Relaxed structures from a DFT study of S on Sb's site at the Ga core of the 90° Shockley partial in GaSb (F-43m)

They can include metastable forms and reference structures, such as a clean host or a free molecule. Learned potentials proposed many of the starting structures, and made any amorphous part.

The defect in the dipole's cell (Ga288SSb287, charge +1), relaxed in r2SCAN:
576
Lattice="21.2393 -21.3152 0.0118 23.7565 21.3152 -0.032 0 0 17.3492" pbc="T T T"
Sb 16.977 -14.637 0.009
Ga 19.487 -13.749 0.012
Sb 11.882 -11.094 0.022
Sb 19.446 -11.087 0.009
Ga 21.954 -10.206 0.006
Sb 29.427 -7.564 -0.006
Sb 21.986 -7.547 0.008
Ga 24.494 -6.659 0.004
Ga 31.919 -6.704 0.016
Ga 9.3 -6.608 0.013
Ga 16.985 -6.648 0.001
Sb 31.967 -4.053 0.015
Sb 17.107 -3.987 -0.004
Sb 24.611 -3.998 0.004
Sb 9.209 -3.937 0.009
Ga 4.149 -3.104 0.017
Ga 19.657 -3.11 0.001
Ga 27.121 -3.097 -0.005
Sb 20.007 -0.463 0.002
Ga 1.23 0.446 0.029
Sb 22.849 3.101 -0.002
Sb 38.355 3.064 0.006
Sb 15.491 3.232 -0.009
Ga 25.374 4.011 -0.003
Ga 40.852 4.019 -0.01
Ga 17.976 4.052 -0.006
Sb 33.098 6.606 0.024
Sb 18.061 6.685 0.004
Sb 25.498 6.668 -0.001
Ga 28.02 7.549 0.002
Ga 35.629 7.525 -0.005
Ga 20.548 7.562 -0.003
Sb 13.127 10.187 -0.016
Sb 20.573 10.209 0.001
Sb 28.063 10.213 -0.001
Ga 15.612 11.048 0.027
Ga 23.06 11.107 -0.008
Ga 30.58 11.1 0.012
Sb 23.023 13.763 -0.01
Sb 30.556 13.772 -0.004
Ga 18.056 14.574 -0.014
Ga 25.515 14.655 -0.012
Sb 25.41 17.312 -0.02
Ga 20.403 18.181 -0.016
Sb 3.771 -0.449 0.096
Ga 8.589 0.417 0.065
Ga 33.075 3.911 0.071
Sb 15.584 13.683 0.068
Ga 34.467 -3.263 0.189
Ga 14.944 0.668 0.335
Sb 34.985 -0.682 0.696
Ga 12.652 0.657 1.324
Sb 37.625 -0.655 1.919
Sb 13.226 -3.855 1.995
Sb 11.876 3.146 2.033
Sb 28.2 -14.628 2.149
Sb 30.63 -11.092 2.145
Ga 13.172 -6.545 2.091
Ga 15.856 -3.045 2.14
Sb 31.102 -0.498 2.122
Ga 26.275 0.46 2.094
Ga 42.515 0.472 2.137
Ga 7.029 4.053 2.1
Ga 14.284 4.147 2.137
Ga 9.42 7.6 2.1
Sb 21.655 17.288 2.15
Ga 24.123 18.194 2.146
Sb 18.411 -18.191 2.171
Ga 20.907 -17.294 2.168
Sb 20.762 -14.643 2.172
Ga 15.662 -13.795 2.18
Ga 23.253 -13.758 2.169
Sb 15.654 -11.107 2.172
Sb 23.207 -11.104 2.166
Ga 33.13 -10.282 2.161
Ga 10.621 -10.156 2.192
Ga 18.179 -10.209 2.182
Ga 25.701 -10.224 2.16
Sb 33.116 -7.659 2.166
Sb 25.722 -7.568 2.164
Sb 10.632 -7.456 2.177
Sb 18.213 -7.536 2.188
Ga 20.742 -6.66 2.179
Ga 28.21 -6.674 2.161
Sb 5.456 -3.967 2.195
Sb 20.866 -3.997 2.185
Sb 28.303 -4.018 2.163
Ga 38.006 -3.27 2.169
Ga 30.797 -3.156 2.187
Ga 23.394 -3.099 2.171
Ga 7.963 -3.021 2.23
Sb 16.408 -0.43 2.241
Sb 23.725 -0.448 2.154
Ga 18.9 0.446 2.201
Ga 5.084 0.453 2.247
Sb 4.601 3.095 2.166
Sb 19.134 3.102 2.168
Sb 26.63 3.106 2.154
Ga 36.942 3.862 2.171
Ga 21.634 4 2.167
Ga 29.203 3.968 2.162
Sb 29.293 6.643 2.163
Sb 36.888 6.572 2.158
Sb 21.759 6.655 2.166
Sb 14.353 6.756 2.17
Ga 31.839 7.507 2.206
Ga 16.848 7.562 2.175
Ga 24.258 7.561 2.166
Sb 16.856 10.193 2.189
Sb 24.302 10.221 2.165
Sb 31.867 10.203 2.179
Ga 19.332 11.087 2.171
Ga 26.807 11.115 2.165
Sb 19.292 13.733 2.169
Sb 26.787 13.779 2.161
Ga 21.765 14.636 2.16
Ga 29.294 14.682 2.168
Sb 23.776 20.853 2.156
Ga 35.591 -6.814 2.277
Sb 34.292 3.01 2.294
Sb 35.562 -4.184 2.378
Sb 7.673 -0.357 2.408
Ga 33.548 0.445 2.613
Sb 12.663 -0.384 3.859
Ga 12.076 -2.978 4.221
Sb 41.232 -0.463 4.244
Ga 29.869 0.447 4.242
Ga 38.657 0.453 4.201
Ga 10.669 4.112 4.226
Sb 10.661 6.738 4.247
Sb 22.139 -18.205 4.348
Sb 16.98 -14.651 4.342
Sb 24.486 -14.656 4.341
Ga 19.492 -13.764 4.342
Ga 26.962 -13.772 4.333
Sb 19.454 -11.103 4.341
Sb 26.914 -11.128 4.334
Ga 14.394 -10.157 4.328
Ga 21.963 -10.22 4.339
Ga 29.391 -10.249 4.32
Sb 21.993 -7.562 4.338
Sb 29.383 -7.619 4.329
Sb 14.409 -7.462 4.3
Ga 31.883 -6.848 4.334
Ga 24.499 -6.675 4.335
Sb 31.882 -4.233 4.331
Sb 24.612 -4.014 4.332
Ga 19.619 -3.085 4.348
Ga 27.113 -3.109 4.327
Sb 3.757 -0.46 4.348
Sb 27.38 -0.454 4.304
Ga 1.25 0.457 4.326
Sb 15.431 3.097 4.279
Sb 22.853 3.104 4.336
Sb 38.338 3.099 4.32
Sb 8.206 3.227 4.325
Ga 17.917 3.984 4.335
Ga 25.383 4.006 4.325
Ga 40.869 4.005 4.307
Sb 18.034 6.637 4.341
Sb 25.51 6.67 4.329
Ga 20.523 7.531 4.334
Ga 35.629 7.513 4.336
Ga 13.132 7.605 4.335
Ga 28.035 7.561 4.327
Sb 13.122 10.225 4.34
Sb 20.56 10.183 4.334
Sb 28.086 10.235 4.328
Ga 23.046 11.092 4.334
Ga 30.608 11.144 4.337
Sb 23.011 13.748 4.33
Sb 30.619 13.834 4.329
Ga 18.057 14.597 4.348
Ga 25.501 14.641 4.326
Sb 25.386 17.297 4.318
Ga 20.413 18.201 4.314
Ga 24.61 -17.301 4.351
Sb 11.88 -11.099 4.355
Ga 16.957 -6.607 4.352
Ga 9.385 -6.498 4.358
Sb 39.221 -4.071 4.362
Sb 17.044 -3.934 4.362
Sb 9.411 -3.787 4.36
Ga 4.115 -3.119 4.351
Sb 19.982 -0.439 4.424
Ga 15.146 0.426 4.388
Ga 22.533 0.452 4.36
Sb 30.433 3.064 4.358
Sb 33.092 6.596 4.406
Ga 15.623 11.034 4.367
Sb 15.606 13.66 4.408
Ga 34.291 -3.288 4.543
Ga 33.057 3.899 4.467
Ga 8.79 0.66 4.682
Sb 33.8 -0.695 5.068
Ga 11.069 0.645 5.685
Sb 31.149 -0.671 6.262
Sb 37.666 -0.504 6.432
Ga 42.496 0.456 6.42
Sb 11.817 3.134 6.368
Ga 9.433 7.58 6.434
Sb 18.386 -18.203 6.52
Ga 20.89 -17.308 6.529
Sb 20.749 -14.654 6.519
Sb 28.198 -14.617 6.519
Ga 23.243 -13.769 6.514
Ga 15.709 -13.741 6.508
Sb 15.677 -11.07 6.492
Sb 23.196 -11.115 6.514
Sb 30.635 -11.101 6.484
Ga 10.62 -10.161 6.525
Ga 18.199 -10.197 6.505
Ga 25.69 -10.238 6.51
Ga 33.121 -10.249 6.52
Sb 25.703 -7.585 6.51
Sb 33.111 -7.625 6.53
Sb 10.63 -7.462 6.527
Sb 18.231 -7.535 6.501
Ga 20.756 -6.659 6.504
Ga 28.191 -6.71 6.5
Ga 13.168 -6.555 6.491
Sb 28.253 -4.068 6.503
Sb 5.429 -4.002 6.511
Sb 20.878 -4.002 6.5
Sb 13.216 -3.864 6.476
Ga 30.743 -3.272 6.48
Ga 37.964 -3.169 6.509
Ga 23.406 -3.106 6.5
Ga 7.923 -3.048 6.509
Sb 23.748 -0.457 6.515
Ga 26.255 0.477 6.494
Sb 4.602 3.11 6.513
Sb 19.103 3.091 6.516
Sb 26.611 3.121 6.503
Ga 14.299 4.006 6.462
Ga 21.62 3.985 6.504
Ga 29.164 4.006 6.496
Ga 37.048 3.992 6.523
Ga 7.04 4.068 6.543
Sb 21.751 6.646 6.504
Sb 14.331 6.654 6.482
Sb 29.278 6.67 6.506
Sb 36.954 6.66 6.5
Ga 16.817 7.526 6.51
Ga 24.256 7.545 6.498
Ga 31.816 7.546 6.542
Sb 16.844 10.166 6.532
Sb 24.298 10.205 6.5
Sb 31.859 10.228 6.516
Ga 19.327 11.058 6.503
Ga 26.804 11.095 6.498
Sb 19.301 13.703 6.501
Sb 26.774 13.758 6.493
Ga 21.764 14.642 6.497
Ga 29.279 14.653 6.491
Sb 21.659 17.301 6.488
Ga 24.131 18.206 6.489
Sb 23.804 20.869 6.464
Ga 35.598 -6.802 6.581
Sb 35.569 -4.172 6.649
Ga 15.809 -3.007 6.555
Sb 7.332 -0.432 6.603
Ga 4.854 0.45 6.555
Ga 18.666 0.45 6.583
Sb 34.526 3.064 6.635
Sb 16.061 -0.347 6.738
Ga 35.239 0.491 6.945
Sb 11.068 -0.424 8.191
Ga 11.714 -3.014 8.548
Ga 30.135 0.451 8.544
Ga 10.689 4.095 8.547
Ga 29.413 -10.205 8.649
Sb 14.445 -7.513 8.638
Sb 27.549 -0.456 8.596
Sb 41.385 -0.469 8.623
Ga 38.903 0.436 8.551
Sb 30.472 3.093 8.636
Sb 10.651 6.718 8.601
Ga 13.135 7.558 8.645
Sb 22.165 -18.205 8.707
Ga 24.651 -17.303 8.71
Sb 24.495 -14.653 8.688
Sb 16.978 -14.637 8.683
Ga 26.967 -13.752 8.684
Ga 19.487 -13.748 8.686
Sb 11.882 -11.094 8.694
Sb 19.446 -11.087 8.682
Sb 26.933 -11.102 8.686
Ga 14.407 -10.192 8.667
Ga 21.955 -10.206 8.679
Sb 29.427 -7.562 8.668
Sb 21.986 -7.547 8.68
Ga 24.494 -6.659 8.675
Ga 31.92 -6.703 8.691
Ga 9.298 -6.609 8.699
Ga 16.984 -6.647 8.674
Sb 31.967 -4.052 8.691
Sb 39.208 -4.103 8.654
Sb 17.105 -3.986 8.668
Sb 24.611 -3.999 8.676
Sb 9.207 -3.937 8.706
Ga 4.15 -3.102 8.695
Ga 19.655 -3.109 8.675
Ga 27.12 -3.097 8.668
Sb 20.001 -0.461 8.678
Ga 1.228 0.448 8.712
Ga 8.603 0.419 8.74
Ga 22.517 0.453 8.659
Sb 8.287 3.097 8.704
Sb 22.847 3.1 8.672
Sb 38.356 3.064 8.678
Sb 15.477 3.238 8.694
Ga 33.075 3.912 8.743
Ga 25.373 4.01 8.671
Ga 40.853 4.019 8.662
Ga 17.965 4.054 8.687
Sb 33.098 6.606 8.698
Sb 18.059 6.685 8.682
Sb 25.497 6.667 8.673
Ga 28.02 7.548 8.677
Ga 35.629 7.525 8.668
Ga 20.546 7.562 8.674
Sb 13.127 10.184 8.657
Sb 20.572 10.208 8.678
Sb 28.062 10.212 8.673
Ga 15.611 11.046 8.699
Ga 23.059 11.107 8.668
Ga 30.579 11.099 8.688
Sb 15.584 13.682 8.742
Sb 23.023 13.763 8.666
Sb 30.555 13.77 8.67
Ga 18.055 14.572 8.66
Ga 25.515 14.655 8.663
Sb 25.411 17.313 8.657
Ga 20.403 18.181 8.658
Sb 3.768 -0.447 8.771
Ga 34.467 -3.262 8.864
Ga 14.94 0.673 9.018
Sb 34.986 -0.682 9.37
Ga 12.647 0.643 10.009
Sb 37.625 -0.657 10.592
Sb 13.229 -3.858 10.677
Sb 11.816 3.127 10.707
Ga 23.243 -13.751 10.847
Sb 15.653 -11.106 10.845
Sb 23.202 -11.099 10.844
Sb 30.629 -11.081 10.815
Ga 33.132 -10.284 10.833
Ga 25.691 -10.205 10.842
Sb 33.116 -7.66 10.84
Sb 25.718 -7.555 10.843
Ga 28.209 -6.672 10.835
Ga 13.175 -6.549 10.771
Sb 28.303 -4.016 10.837
Ga 38.005 -3.272 10.843
Ga 23.393 -3.098 10.842
Ga 15.859 -3.049 10.817
Sb 31.103 -0.497 10.796
Sb 23.726 -0.448 10.825
Ga 26.276 0.46 10.768
Ga 42.507 0.469 10.813
Sb 19.139 3.1 10.847
Sb 26.633 3.106 10.827
Ga 36.938 3.861 10.841
Ga 21.638 3.999 10.844
Ga 29.205 3.968 10.835
Ga 14.241 4.138 10.842
Sb 29.295 6.643 10.837
Sb 36.886 6.571 10.83
Sb 14.341 6.746 10.842
Sb 21.762 6.655 10.842
Ga 9.422 7.616 10.752
Ga 24.261 7.564 10.841
Sb 24.306 10.224 10.84
Ga 19.326 11.082 10.847
Ga 26.812 11.121 10.839
Sb 19.288 13.728 10.844
Sb 26.793 13.787 10.835
Ga 21.762 14.631 10.836
Ga 29.304 14.694 10.841
Sb 21.65 17.284 10.825
Ga 24.118 18.19 10.822
Sb 23.767 20.848 10.83
Sb 18.393 -18.194 10.851
Ga 20.882 -17.292 10.853
Sb 20.754 -14.641 10.851
Sb 28.217 -14.637 10.861
Ga 15.659 -13.795 10.853
Ga 10.623 -10.162 10.867
Ga 18.177 -10.208 10.854
Sb 10.636 -7.463 10.854
Sb 18.213 -7.536 10.86
Ga 20.741 -6.659 10.851
Sb 20.866 -3.997 10.857
Sb 5.467 -3.949 10.873
Ga 30.797 -3.155 10.861
Ga 7.976 -2.988 10.935
Sb 16.398 -0.432 10.923
Ga 18.894 0.445 10.88
Ga 5.063 0.451 10.929
Sb 4.653 3.099 10.899
Ga 7.11 4.033 10.907
Ga 31.84 7.506 10.88
Ga 16.84 7.554 10.852
Sb 16.848 10.186 10.864
Sb 31.868 10.202 10.853
Ga 35.59 -6.814 10.951
Sb 34.29 3.011 10.966
Sb 35.561 -4.185 11.052
Sb 7.662 -0.296 11.093
Ga 33.549 0.445 11.286
Sb 12.645 -0.383 12.546
Ga 12.08 -2.982 12.903
Sb 41.224 -0.468 12.919
Ga 29.87 0.448 12.916
Ga 38.651 0.452 12.876
Ga 10.575 4.085 12.892
Sb 10.607 6.722 12.915
Sb 22.123 -18.209 13.022
Ga 24.587 -17.295 13.026
Sb 16.972 -14.651 13.016
Sb 24.48 -14.651 13.016
Ga 19.482 -13.76 13.017
Ga 26.952 -13.754 13.008
Sb 11.882 -11.105 13.029
Sb 19.448 -11.1 13.016
Sb 26.908 -11.114 13.01
Ga 14.395 -10.16 13.003
Ga 21.955 -10.215 13.014
Ga 29.389 -10.246 12.993
Sb 21.99 -7.557 13.013
Sb 29.382 -7.616 13.004
Sb 14.413 -7.466 12.976
Ga 31.883 -6.848 13.008
Ga 24.493 -6.662 13.01
Ga 16.96 -6.611 13.027
Ga 9.388 -6.509 13.033
Sb 31.881 -4.232 13.005
Sb 39.214 -4.079 13.037
Sb 24.61 -4.006 13.006
Sb 17.05 -3.939 13.036
Sb 9.422 -3.794 13.04
Ga 4.108 -3.126 13.025
Ga 19.623 -3.088 13.023
Ga 27.113 -3.107 13.002
Sb 3.738 -0.471 13.021
Sb 27.382 -0.453 12.978
Ga 1.235 0.453 13
Ga 22.537 0.451 13.033
Sb 15.428 3.093 12.957
Sb 22.863 3.102 13.008
Sb 30.433 3.064 13.032
Sb 38.324 3.097 12.994
S 8.241 3.291 13.013
Ga 17.918 3.983 13.01
Ga 25.39 4.006 12.999
Ga 40.849 4.005 12.981
Sb 18.033 6.635 13.016
Sb 25.513 6.671 13.003
Ga 20.524 7.529 13.009
Ga 35.63 7.509 13.01
Ga 13.107 7.565 13.007
Ga 28.037 7.562 13.001
Sb 13.101 10.196 13.015
Sb 20.559 10.181 13.008
Sb 28.088 10.236 13.002
Ga 15.606 11.015 13.041
Ga 23.045 11.09 13.009
Ga 30.61 11.144 13.012
Sb 23.01 13.745 13.004
Sb 30.62 13.835 13.003
Ga 18.048 14.586 13.022
Ga 25.5 14.637 13.001
Sb 25.381 17.291 12.993
Ga 20.407 18.194 12.989
Sb 19.987 -0.442 13.097
Ga 15.137 0.424 13.072
Ga 33.057 3.898 13.141
Sb 33.092 6.595 13.081
Sb 15.596 13.645 13.082
Ga 34.291 -3.288 13.218
Ga 8.814 0.794 13.339
Sb 33.8 -0.694 13.742
Ga 11.102 0.722 14.37
Sb 31.149 -0.67 14.937
Sb 11.783 3.194 15.046
Sb 37.665 -0.505 15.108
Ga 42.488 0.453 15.093
Sb 4.639 3.097 15.133
Ga 7.106 4.025 15.092
Ga 14.296 4.029 15.122
Ga 9.434 7.591 15.119
Sb 23.796 20.864 15.138
Sb 18.366 -18.207 15.188
Ga 20.863 -17.308 15.192
Sb 20.741 -14.652 15.19
Sb 28.216 -14.644 15.151
Ga 23.234 -13.764 15.188
Ga 15.706 -13.742 15.185
Sb 15.676 -11.072 15.169
Sb 23.19 -11.11 15.186
Sb 30.632 -11.094 15.159
Ga 33.121 -10.251 15.196
Ga 10.623 -10.168 15.198
Ga 18.197 -10.197 15.182
Ga 25.68 -10.223 15.179
Sb 25.699 -7.574 15.182
Sb 33.11 -7.626 15.203
Sb 10.635 -7.47 15.2
Sb 18.232 -7.535 15.178
Ga 20.756 -6.659 15.181
Ga 28.19 -6.709 15.176
Ga 13.172 -6.559 15.167
Sb 28.253 -4.067 15.178
Sb 5.437 -3.988 15.182
Sb 20.88 -4.002 15.177
Sb 13.225 -3.867 15.152
Ga 30.743 -3.271 15.154
Ga 37.963 -3.17 15.184
Ga 23.407 -3.104 15.177
Ga 7.93 -3.019 15.162
Ga 15.817 -3.012 15.229
Sb 23.751 -0.455 15.19
Sb 7.336 -0.384 15.244
Ga 4.839 0.435 15.22
Ga 26.258 0.478 15.169
Sb 19.118 3.088 15.182
Sb 26.614 3.121 15.179
Ga 21.631 3.986 15.174
Ga 29.166 4.006 15.172
Ga 37.044 3.991 15.202
Sb 21.756 6.647 15.177
Sb 14.33 6.667 15.16
Sb 29.279 6.67 15.18
Sb 36.952 6.659 15.177
Ga 16.821 7.53 15.183
Ga 24.26 7.548 15.172
Ga 31.817 7.545 15.216
Sb 16.842 10.169 15.207
Sb 24.302 10.208 15.174
Sb 31.86 10.227 15.19
Ga 19.326 11.058 15.177
Ga 26.808 11.1 15.172
Sb 19.299 13.702 15.175
Sb 26.78 13.764 15.167
Ga 21.763 14.64 15.17
Ga 29.287 14.663 15.167
Sb 21.655 17.298 15.163
Ga 24.126 18.202 15.162
Ga 35.597 -6.804 15.255
Sb 35.567 -4.174 15.324
Ga 18.674 0.447 15.256
Sb 34.523 3.063 15.311
Sb 16.07 -0.353 15.412
Ga 35.238 0.49 15.621
Sb 11.055 -0.406 16.851
Ga 11.714 -3.004 17.209
Ga 38.902 0.436 17.228
Ga 30.135 0.451 17.22
Sb 22.16 -18.208 17.342
Ga 24.646 -17.308 17.338
Sb 24.495 -14.657 17.347
Ga 26.969 -13.761 17.333
Sb 26.934 -11.109 17.333
Ga 14.407 -10.194 17.343
Ga 29.413 -10.208 17.33
Sb 14.446 -7.516 17.314
Sb 39.208 -4.102 17.329
Sb 27.548 -0.456 17.271
Sb 41.385 -0.468 17.301
Ga 22.522 0.453 17.334
Sb 8.288 3.094 17.289
Sb 30.471 3.093 17.313
Ga 10.687 4.11 17.263
Sb 10.65 6.729 17.285
Ga 13.137 7.563 17.328
